{"formula": "trigonal Yb2CN2O2", "sg": "#164", "case": "S_{N}, 1-in-8 replacement", "xc": "rVV10", "remark": "doubtful: it includes the strain energy of another functional's geometry", "substitutional energy [eV]": 4.0}